Calculated properties

1. trigonal BaSrZn₂O₂Te₂ in No. 156: r²SCAN vibrational frequency with the highest IR intensity 521 cm⁻¹, integrated intensity of the strongest infrared absorption band 1065 km/mol, combined IR intensity of all vibrational modes 3357 km/mol, max. polar LO freq. 584 cm⁻¹
2. spinel zinc chromite: r2SCAN+U and HSE06 vibrational frequency with the highest IR intensity 488 cm⁻¹, integrated intensity of the strongest infrared absorption band 3195 km/mol, combined IR intensity of all vibrational modes 4425 km/mol, max. polar LO freq. 716 cm⁻¹
3. tetragonal CaZnNiF₆ in No. 102: r2SCAN+U and HSE06 vibrational frequency with the highest IR intensity 402 cm⁻¹, integrated intensity of the strongest infrared absorption band 745 km/mol, combined IR intensity of all vibrational modes 2176 km/mol, max. polar LO freq. 528 cm⁻¹
4. trigonal Ba₃Si₆O₉N₄ in No. 143: r²SCAN vibrational frequency with the highest IR intensity 878 cm⁻¹, integrated intensity of the strongest infrared absorption band 5093 km/mol, combined IR intensity of all vibrational modes 18000 km/mol, max. polar LO freq. 1105 cm⁻¹
5. trigonal Ca₂Ga₂Se₂S₃ in No. 164: r2SCAN+rVV10 and r2SCAN vibrational frequency with the highest IR intensity 249 cm⁻¹, integrated intensity of the strongest infrared absorption band 1113 km/mol, combined IR intensity of all vibrational modes 2941 km/mol, max. polar LO freq. 467 cm⁻¹
6. tetragonal Ba(O₂)₅ in No. 124: PBEsol vibrational frequency with the highest IR intensity 1182 cm⁻¹, integrated intensity of the strongest infrared absorption band 2760 km/mol, combined IR intensity of all vibrational modes 3544 km/mol, max. polar LO freq. 1261 cm⁻¹
7. triclinic iron(II) hydrazinium sulfate in No. 2: r2SCAN+U+rVV10 and HSE06 vibrational frequency with the highest IR intensity 3087 cm⁻¹, integrated intensity of the strongest infrared absorption band 2532 km/mol, combined IR intensity of all vibrational modes 16981 km/mol, max. polar LO freq. 3468 cm⁻¹
8. SrCuScTeS2 in Cmcm: r²SCAN vibrational frequency with the highest IR intensity 186 cm⁻¹, integrated intensity of the strongest infrared absorption band 1100 km/mol, combined IR intensity of all vibrational modes 2670 km/mol, max. polar LO freq. 322 cm⁻¹
9. ordered inverse spinel magnesium orthostannate in No. 91: r²SCAN vibrational frequency with the highest IR intensity 436 cm⁻¹, integrated intensity of the strongest infrared absorption band 565 km/mol, combined IR intensity of all vibrational modes 4111 km/mol, max. polar LO freq. 718 cm⁻¹
10. MnTe6O13 in R-3: r2SCAN+U and HSE06 vibrational frequency with the highest IR intensity 310 cm⁻¹, integrated intensity of the strongest infrared absorption band 2868 km/mol, combined IR intensity of all vibrational modes 19467 km/mol, max. polar LO freq. 796 cm⁻¹
11. Na2CaP4O12 in P4/nbm: r²SCAN vibrational frequency with the highest IR intensity 958 cm⁻¹, integrated intensity of the strongest infrared absorption band 4097 km/mol, combined IR intensity of all vibrational modes 11923 km/mol, max. polar LO freq. 1354 cm⁻¹
12. triclinic titanium azide trichloride in No. 2: r2SCAN+rVV10 and r2SCAN vibrational frequency with the highest IR intensity 2210 cm⁻¹, integrated intensity of the strongest infrared absorption band 1104 km/mol, combined IR intensity of all vibrational modes 3457 km/mol, max. polar LO freq. 2232 cm⁻¹